Calculated properties

PBE predicts that a Mn-on-Co substitution (Mn_Co) in CoPtSi2 in #26 (1 out of 8) has a ΔE_sub of 0.59 eV. PET-OMat-S (machine-learned potential) gives P substituting for C (next to 1 Si) in HfSiC2 in P3m1 (1 in 16) a ΔE_sub of 1.44 eV. PBE gives a Sb-on-Si substitution (Sb_Si) (10-fold site) in pentatantalum trisilicide (Ta5Si3) in #69 (1 out of 12) (remark: doubtful: it includes the strain energy of another functional's geometry) a ΔE_sub of 1.84 eV. PBEsol gives Zr substituting for Th in ThCr2Si2 in I4/mmm (1 in 5) a ΔE_sub of 0.44 eV. PBEsol predicts that a Sn-on-Al substitution (Sn_Al) (next to 1 As and 3 P) in Al2As2Ga3P3 in #8 (1 out of 6) has a ΔE_sub of 1.90 eV. PBEsol predicts that a Hf-on-Ti substitution (Hf_Ti) in CuTi2 in #139 (1 out of 18) has a ΔE_sub of 0.07 eV. BLYP gives N substituting for O in BaTi2As2O in P4/mmm (1 in 4) (remark: doubtful: it includes the strain energy of another functional's geometry) a ΔE_sub of 2.09 eV. PBE predicts that Pb substituting for Mo in MoRu7 in Cmm2 (1 in 4) (remark: doubtful: it includes the strain energy of another functional's geometry) has a ΔE_sub of 2.45 eV. PET-OMat-S (machine-learned potential) predicts that an Al-on-Si substitution (Al_Si) in CGe2Si in #156 (1 out of 9) has a ΔE_sub of 0.18 eV. PBE+D3(BJ) gives a S-on-Cl substitution (S_Cl) (2-fold site) in hafnium(IV) chloride (HfCl4) in #2 (1 out of 24) a ΔE_sub of 2.57 eV. r²SCAN predicts that W substituting for Ta in AlB2-type TaB2 in P6/mmm (1 in 8) has a ΔE_sub of 1.86 eV. PBEsol predicts that a Si-on-P substitution (Si_P) (next to 3 Al and 1 In) in Al3In5P2Sb6 in #6 (1 out of 4) has a ΔE_sub of 1.21 eV.